DFT results

Crystal, Symmetry, Theory, K 3p electron count per atom (filled states), Occupied K 3p band center relative to the valence band maximum [eV], Ag 4d electron count per atom (filled states), Occupied Ag 4d band center relative to the valence band maximum [eV], Si 3p electron count per atom (filled states), As 4s electron count per atom (filled states)
KAgSiAs2, Cmme, r2SCAN+rVV10, 6.0, -15.19, 9.8, -4.46, 2.4, 1.7